DFT results

## Cs2NiBr5 [I4mm]
GGA-PBEsol results
lowest ω_opt(Γ) (< 0 if imaginary): 31.66 cm⁻¹

## Zr2InN [R3m]
GGA-PBEsol results
bulk elastic modulus: 143 GPa

## V2MoZn [Immm]
vdW-DF-cx results
density of states within about 0.4 eV of the Fermi energy: 0.926 states/eV per atom

## Al4SiC4 [P63mc], [11-20] axis strained by +2.25%, remaining dimensions unchanged
DFT-LDA results
strain-induced change in total energy: 6.271 meV atom⁻¹
uniaxial normal stress (compression negative): 8.066 GPa

## BaSiSe3 [C2/m]
HSE results
remark: doubtful
directional harmonic mean hole mass ⟨1/mh*⟩⁻¹: 1.043 mₑ

## VIr3 [Pm-3m], +1.5% uniaxial strain along [001]
SevenNet-l3i5 (machine-learned potential) results
strain-induced change in total energy: 2.749 meV atom⁻¹
uniaxial normal stress (compression negative): 4.205 GPa

## TlZnF3 [Pm-3m]
r²SCAN results
ρ: 7.754 g cm⁻³
average nearest-neighbor distance ⟨dNN⟩: 2.231 Å
unit-cell edge length a: 4.121 Å
mean bond length between the Tl site and its 12 nearest neighbours: 2.914 Å

## Ag2In2Se3S [Pm], ε_[010] = +2%, uniaxial
r²SCAN results
V/N: 27.6 Å^3/atom

## SrS2 [Immm]
GGA-PBEsol results
V/N: 25.5 Å^3/atom

## Mg4CdZnO6 [C2/m]
CAM-B3LYP results
calculated band gap: 7.52 eV

## anatase HfO2
GGA-PBEsol results
lowest ω_opt(Γ) (< 0 if imaginary): 115.5 cm⁻¹

## ZrTiP2O [C2/m]
HSE results
formation energy per atom: -1.64 eV/atom

## ZnCdGa4O8 [C2/m]
r²SCAN results
remark: doubtful
directional harmonic mean hole mass ⟨1/mh*⟩⁻¹: 1.614 mₑ

## CsGeF3 [R3c]
MVS results
remark: doubtful
CBM effective mass: 0.85 mₑ

## RbBaAs [F-43m], in the RbBaP lattice
HSE results
calculated minimum vertical band gap: 1.820 eV

## Cs5F4Cl [C2/m], applied [100]–[010] shear of +3.38%
r²SCAN results
remark: without LO-TO splitting
highest optical phonon frequency at Γ: 203 cm⁻¹